| crystal | symmetry | system | functional | remark | result |
|---|---|---|---|---|---|
| orthorhombic AsGaInP | P222_1 | - | PET-OMAD-S (machine-learned potential) | - | Hill-averaged shear modulus G_H 31.64 GPa; E_VRH 81.47 GPa; Hill-averaged Poisson ratio 0.287; Vickers hardness H_V from an empirical formula 4.778 GPa; longitudinal acoustic velocity (polycrystalline average) 4.594 km s⁻¹; isotropic aggregate V_S 2.510 km s⁻¹ |
| tetragonal Br5Cs2Rh | P4/mmm | - | GGA-PBEsol | - | calculated VBM–CBM gap 0.00 eV |
| rhombohedral Ag3Bi2CsRb2 | R-3m | point defect Hg_Ag, 1 out of 12 | r2SCAN+D3(BJ)-ATM | doubtful: the k-mesh, or the interpolation on it, may be too coarse | substitutional energy 0.26 eV |
| K2NiF4-type Ca2O4Si | - | substitutional vanadium on the Si site, 1 out of 9 | AM05 | - | total spin moment m_s of the cell 1 μB; largest on-site spin moment 0.875 μB |